crystal; symmetry; system; functional; remark; result
orthorhombic Ir3 Rh1 Ta2 Ti2; Fmmm; in the Ta2Mn2Ir3Rh lattice; PBEsol; doubtful: it relaxed to a cell whose proportions differ from the given one's by over 8%; density of states within about 0.2 eV of the Fermi level 0.877 states/eV per atom
CsY2TlSe4; P-6m2; +0.5% uniaxial strain along [0001]; r2SCAN; -; static dielectric constant 14.5
trigonal H6 In1 Li1 Ru1; P312; -; r2SCAN+D3(BJ)-ATM; doubtful; hole mass (harmonic mean over directions) 4.410 m_e
rhombohedral Gd1 Li1 O2; R-3m; -; r2SCAN; -; bulk modulus 100 GPa